DFT results

tetragonal PdAuCu (I4mm) (fixed PdAuAg cell) was studied in GGA-PBEsol, where its phonon-limited basal-plane resistivity at 300 K equals 4.060 uOhm cm, its 300 K lattice-scattering resistivity along c equals 4.235 uOhm cm, its EPC constant λ equals 0.180 and its electron mean free path (EMFP) at 300 K equals 24.36 nm. tetragonal PtPd (I41/amd) was studied in GGA-PBEsol, where its phonon-limited basal-plane resistivity at 300 K equals 11.36 uOhm cm, its 300 K lattice-scattering resistivity along c equals 16.24 uOhm cm, its EPC constant λ equals 0.434 and its electron mean free path (EMFP) at 300 K equals 5.098 nm. rhombohedral PdIn (R-3m) was studied in GGA-PBEsol, where its phonon-limited basal-plane resistivity at 300 K equals 11.33 uOhm cm, its 300 K lattice-scattering resistivity along c equals 5.875 uOhm cm, its EPC constant λ equals 0.332 and its electron mean free path (EMFP) at 300 K equals 13.30 nm. tetragonal WRuNi2 (P4/mmm) was studied in r²SCAN, where its phonon-limited basal-plane resistivity at 300 K equals 20.75 uOhm cm, its 300 K lattice-scattering resistivity along c equals 18.66 uOhm cm, its EPC constant λ equals 0.335 and its electron mean free path (EMFP) at 300 K equals 7.588 nm. HfLiZn (P-6m2) was studied in r²SCAN, where its phonon-limited basal-plane resistivity at 300 K equals 158.5 uOhm cm, its 300 K lattice-scattering resistivity along c equals 25.55 uOhm cm, its EPC constant λ equals 1.133 and its electron mean free path (EMFP) at 300 K equals 2.702 nm. hexagonal HfAlB4 (P6/mmm) ((2+2) SL) was studied in GGA-PBEsol, where its phonon-limited basal-plane resistivity at 300 K equals 9.468 uOhm cm, its 300 K lattice-scattering resistivity along c equals 16.75 uOhm cm, its EPC constant λ equals 0.341 and its electron mean free path (EMFP) at 300 K equals 15.75 nm. Within GGA-PBEsol, RuIr (P-6m2) is found to have a phonon-limited basal-plane resistivity at 300 K of 8.201 uOhm cm, a 300 K lattice-scattering resistivity along c of 7.739 uOhm cm, an EPC constant λ of 0.430 and an electron mean free path (EMFP) at 300 K of 6.957 nm. Zn5AgSi (P4/mmm) was studied in r²SCAN, where its phonon-limited basal-plane resistivity at 300 K equals 10.55 uOhm cm, its 300 K lattice-scattering resistivity along c equals 13.04 uOhm cm, its EPC constant λ equals 0.440 and its electron mean free path (EMFP) at 300 K equals 11.52 nm. tetragonal WCu2Ag (P4/mmm) (fixed WPd2Ag cell) was studied in GGA-PBEsol, where its phonon-limited basal-plane resistivity at 300 K equals 13.61 uOhm cm, its 300 K lattice-scattering resistivity along c equals 26.78 uOhm cm, its EPC constant λ equals 0.385 and its electron mean free path (EMFP) at 300 K equals 7.982 nm. Within r²SCAN, δ-hafnium mononitride (under uniaxial strain of +0.8% in the [111] direction) is found to have a phonon-limited basal-plane resistivity at 300 K of 15.98 uOhm cm, a 300 K lattice-scattering resistivity along c of 15.60 uOhm cm, an EPC constant λ of 0.964 and an electron mean free path (EMFP) at 300 K of 4.289 nm. Experimentally, unstrained HfN (rock-salt, Fm-3m) has a resistivity of 33 μΩ cm (bulk, approximate). Within r²SCAN, ZnAg (R-3m) (on the lattice of AuAg) is found to have a phonon-limited basal-plane resistivity at 300 K of 10.13 uOhm cm, a 300 K lattice-scattering resistivity along c of 8.942 uOhm cm, an EPC constant λ of 0.703 and an electron mean free path (EMFP) at 300 K of 9.691 nm. In the lab, unstrained ZnAg (phase not stated) shows a resistivity of 6.2 μΩ cm (298 K). HfTi3C2As2 (P3m1) was studied in r²SCAN, where its phonon-limited basal-plane resistivity at 300 K equals 47.23 uOhm cm, its 300 K lattice-scattering resistivity along c equals 59.57 uOhm cm, its EPC constant λ equals 0.750 and its electron mean free path (EMFP) at 300 K equals 2.658 nm. Within r²SCAN, BaSr2Mg (P4/mmm) is found to have a phonon-limited basal-plane resistivity at 300 K of 51.95 uOhm cm, a 300 K lattice-scattering resistivity along c of 44.82 uOhm cm, an EPC constant λ of 0.378 and an electron mean free path (EMFP) at 300 K of 6.055 nm. hexagonal MoCu3 (P63/mmc) (fixed MoIr3 cell) was studied in GGA-PBEsol, where its phonon-limited basal-plane resistivity at 300 K equals 78.92 uOhm cm, its 300 K lattice-scattering resistivity along c equals 73.03 uOhm cm, its EPC constant λ equals 0.429 and its electron mean free path (EMFP) at 300 K equals 2.318 nm. Within r²SCAN, tetragonal BaAuSiGe2 (I4mm) is found to have a phonon-limited basal-plane resistivity at 300 K of 14.99 uOhm cm, a 300 K lattice-scattering resistivity along c of 69.33 uOhm cm, an EPC constant λ of 0.425 and an electron mean free path (EMFP) at 300 K of 9.825 nm. Within r²SCAN, Sc2NiAl8 (P4/mmm) is found to have a phonon-limited basal-plane resistivity at 300 K of 7.545 uOhm cm, a 300 K lattice-scattering resistivity along c of 23.98 uOhm cm, an EPC constant λ of 0.207 and an electron mean free path (EMFP) at 300 K of 16.43 nm. Within r²SCAN, hexagonal Ta4ZrVN6 (P-6) (fixed Ta4NbVN6 cell) is found to have a phonon-limited basal-plane resistivity at 300 K of 24.43 uOhm cm, a 300 K lattice-scattering resistivity along c of 19.79 uOhm cm, an EPC constant λ of 0.268 and an electron mean free path (EMFP) at 300 K of 13.23 nm. hexagonal Y3RuAl3Sn2 (P-62m) (fixed Sc3RuAl3Sn2 cell) was studied in r²SCAN, where its phonon-limited basal-plane resistivity at 300 K equals 69.75 uOhm cm, its 300 K lattice-scattering resistivity along c equals 46.46 uOhm cm, its EPC constant λ equals 0.293 and its electron mean free path (EMFP) at 300 K equals 6.817 nm. Within r²SCAN, hexagonal Ti6ZnTe2 (P-62m) (remark: doubtful) is found to have a phonon-limited basal-plane resistivity at 300 K of 209.1 uOhm cm, a 300 K lattice-scattering resistivity along c of 87.29 uOhm cm, an EPC constant λ of 0.317 and an electron mean free path (EMFP) at 300 K of 3.546 nm. hexagonal AuCu3 (P63/mmc) (fixed PdCu3 cell) was studied in GGA-PBEsol, where its phonon-limited basal-plane resistivity at 300 K equals 3.914 uOhm cm, its 300 K lattice-scattering resistivity along c equals 2.209 uOhm cm, its EPC constant λ equals 0.159 and its electron mean free path (EMFP) at 300 K equals 29.79 nm. Measurements on unstrained AuCu3 (Pm-3m) find a resistivity of 5.5 μΩ cm (equilibrium atomic order at 150 C; measurement temperature not clearly stated). Measurements on unstrained AuCu3 (ordered L1_2, Pm-3m) find a resistivity of 2.9 μΩ cm (298 K, phonon part only, residual resistivity subtracted). Measurements on unstrained AuCu3 (ordered, Pm-3m) find an electron–phonon coupling constant of 0.13 (4.2 K, ordered (annealed) alloy, point-contact lambda derived from spectra, point-contact spectroscopy). tetragonal Zn2LaSi2 (P4/mmm) (fixed Mg2LaSi2 cell) was studied in GGA-PBEsol, where its phonon-limited basal-plane resistivity at 300 K equals 38.77 uOhm cm, its 300 K lattice-scattering resistivity along c equals 43.45 uOhm cm, its EPC constant λ equals 0.977 and its electron mean free path (EMFP) at 300 K equals 5.227 nm. Within r²SCAN, rhombohedral YCuZnAl (R3m) (fixed CaCuZnAl cell) is found to have a phonon-limited basal-plane resistivity at 300 K of 21.34 uOhm cm, a 300 K lattice-scattering resistivity along c of 49.37 uOhm cm, an EPC constant λ of 0.532 and an electron mean free path (EMFP) at 300 K of 6.470 nm. Within r²SCAN, tetragonal NbRh2Pd (P4/mmm) is found to have a phonon-limited basal-plane resistivity at 300 K of 19.48 uOhm cm, a 300 K lattice-scattering resistivity along c of 20.15 uOhm cm, an EPC constant λ of 0.367 and an electron mean free path (EMFP) at 300 K of 6.737 nm. trigonal HfNb3Ti2N6 (P3m1) (fixed HfNb3V2N6 cell) was studied in r²SCAN, where its phonon-limited basal-plane resistivity at 300 K equals 70.20 uOhm cm, its 300 K lattice-scattering resistivity along c equals 188.4 uOhm cm, its EPC constant λ equals 0.613 and its electron mean free path (EMFP) at 300 K equals 3.117 nm.